Computed values

crystal; system; method; remark; result
interstitial P in the Pd(111) subsurface; P areal density 1.7 nm⁻², energetically preferred site in the top 2.15 Å of the solid; r²SCAN+rVV10 on rescaled rev-vdW-DF2 geometries; the same calculation in rev-vdW-DF2 missed its lab check on pure metals; "absorption energy of P relative to PH3(g) − 3/2 H2(g) (negative = exothermic) -2.31 eV; energy relative to adsorbed P -0.25 eV"
subsurface interstitial H under the Mo/Si-terminated tetragonal MoSi2(110) surface; areal hydrogen concentration 1.9 nm⁻², lowest-energy configuration with the atom 2.15–4.3 Å below the surface; rev-vdW-DF2; this method missed its lab check on pure metals; "dissociative absorption energy of gaseous H2 per H atom (negative for exothermic uptake) 0.96 eV; energy relative to adsorbed H 1.25 eV"
subsurface interstitial H under the Ti(0001) surface; 1.9 H atoms/nm², most stable site up to 2.15 Å deep; r²SCAN+rVV10 on rescaled rev-vdW-DF2 geometries; "the same calculation in rev-vdW-DF2 missed its lab check on pure metals; magnetic, but relaxed without spin"; "dissociative absorption energy of gaseous H2 per H atom (negative for exothermic uptake) -0.62 eV; energy relative to adsorbed H 0.64 eV"
subsurface interstitial F under the Si/Ti-terminated C54-TiSi2(131) surface; axes a < b < c, 1.4 F atoms/nm², most stable site up to 2.15 Å deep; rev-vdW-DF2; "this method missed its lab check on pure metals; a host atom moved far off its site; metastable, as a structure with a displaced host atom lies lower"; "E_abs of F (gas ref. HF − 0.5 H2, exothermic negative) 0.89 eV; energy relative to adsorbed F 2.94 eV"
interstitial H in the Rh(110) subsurface; areal hydrogen concentration 1.6 nm⁻², lowest-energy configuration with the atom 2.15–4.3 Å below the surface; BEEF-vdW on rescaled rev-vdW-DF2 geometries; -; dissociative absorption energy of gaseous H2 per H atom (negative for exothermic uptake) 0.48 eV
interstitial N in the Ru(10-11) subsurface; N areal density 1.5 nm⁻², energetically preferred site in the top 2.15 Å of the solid; RPBE on rescaled rev-vdW-DF2 geometries; the same calculation in rev-vdW-DF2 missed its lab check on pure metals; "absorption energy of N relative to NH3(g) − 3/2 H2(g) (negative = exothermic) 2.19 eV; energy relative to adsorbed N 2.07 eV"
subsurface interstitial B under the Ni/Si-terminated NiSi(010) surface; axes b < a < c, 1.7 B atoms/nm², most stable site 2.15 to 4.3 Å deep; BEEF-vdW on rescaled rev-vdW-DF2 geometries; the same calculation in rev-vdW-DF2 missed its lab check on pure metals; "absorption energy of B relative to BH3(g) − 3/2 H2(g) (negative = exothermic) 0.77 eV; energy relative to adsorbed B 1.05 eV"